First-principles data

Calculations on a single Fe adatom at an A step (with a square microfacet) of Pd(111) with transition-state theory on r2SCAN+rVV10 with PBEsol's prefactor (remark: this method missed its lab check on barriers; the adatom is metastable, as it's lower once it enters or rearranges the surface; the slab's magnetism may be an artefact; the prefactor is assumed, and may be tenfold off) yield a rate per path of descending the step by exchange (25 °C) of 1.4e+11 s⁻¹. Calculations on one Bi adatom at the A step of Cu(111), the step with a square microfacet with transition-state theory on r2SCAN+rVV10 (remark: this method missed its lab check on barriers; the prefactor is assumed, and may be tenfold off) yield a rate per path of descending the step by exchange (25 °C) of 1.4e+08 s⁻¹, a rate per path of descending the step by exchange (100 °C) of 8.3e+08 s⁻¹, a rate per path of descending the step by exchange (250 °C) of 6.5e+09 s⁻¹ and a rate per path of descending the step by exchange (400 °C) of 2e+10 s⁻¹. Calculations on an isolated Co adatom at a close-packed step edge of Au(100) with transition-state theory on PBEsol with r2SCAN+rVV10's prefactor (remark: the same calculation in r2SCAN+rVV10 missed its lab check on barriers; the prefactor is assumed, and may be tenfold off) yield a rate per path of descending the step by exchange (25 °C) of 9.7e+06 s⁻¹, a rate per path of descending the step by exchange (100 °C) of 1.3e+08 s⁻¹, a rate per path of descending the step by exchange (250 °C) of 2.7e+09 s⁻¹ and a rate per path of descending the step by exchange (400 °C) of 1.4e+10 s⁻¹.